| Crystal | Space group | System | Functional | Shortest interatomic distance d_min [Å] |
|---|---|---|---|---|
| MnSe2O5 | C2/c | - | HSE06 | 1.650 |
| IrSiTe | P2_1/c | - | r²SCAN | 2.368 |
| WGeAs | C2/m | - | r²SCAN | 2.428 |
| AgNi3SbSn2 | Cm | - | r²SCAN | 2.495 |
| GePtSb | P2_1/c | - | PBEsol | 2.480 |
| AuSbSrTe3 | P2_1/m | - | HSE06 | 2.867 |
| Ag6Ga5Zn | C2/m | - | r²SCAN | 2.787 |
| Co4FeNi | P3m1 | (11-20) slab, 3.7 Å film | r²SCAN | 2.267 |